zincblende SiC, C<sub>i</sub> defect, net spin 0 μB at charge +2 and 1 μB at charge +1 by HISS + one-dimensional multiphonon theory with HSE06 coupling (remark: the carrier changes its orbital on the way; from an extrapolated curve; other routes probably dominate; such values missed their lab check badly, and real capture can be far faster) => direct nonradiative multiphonon electron capture cross section at T = 300 K, initial charge state +2 6e-20 cm²